Crystal	Case	Theory	Remark	Result
substrate-free HfO2 film 2 cation layers thick, cut parallel to the (110) plane of the tetragonal P42/nmc crystal	3.6 × 3.6 × 5.2 Å cell setting, bare surfaces, lateral lattice parameters relaxed under symmetry constraints, areas from the unrelaxed slab	PBEsol on r2SCAN+rVV10 geometries	not checked against measurements; the film left that phase as it relaxed, and what it became depends on the search	excess energy per surface area (mean of both faces, relative to the crystal) 2.213 J/m²; energy relative to the bulk monoclinic (P21/c) phase 1930.3 meV per cation; magnitude of the difference between its faces' vacuum levels 0.00 eV
a free-standing (011) film of 5 cation layers cut from polar orthorhombic (Pca21) ZrO2	polar axis c, bare	one-shot HSE06 on r2SCAN+rVV10 orbitals and geometries	not checked against measurements; includes the effect of the field from its faces' net charge; it may have no barrier to the lower form; only metastable	excess energy per surface area (mean of both faces, relative to the crystal) 1.599 J/m²; energy relative to the bulk monoclinic (P21/c) phase 817.6 meV per cation
a free-standing (001) film of 2 cation layers cut from non-polar orthorhombic (Pbcn) Hf0.5Zr0.5O2	indexed on a 5.0 × 5.7 × 5.2 Å cell, Hf and Zr in alternate planes, bare	one-shot HSE06 on r2SCAN+rVV10 orbitals and geometries	not checked against measurements; the film left that phase as it relaxed, and what it became depends on the search	excess energy per surface area (mean of both faces, relative to the crystal) 1.240 J/m²; energy relative to the bulk monoclinic (P21/c) phase 1173.2 meV per cation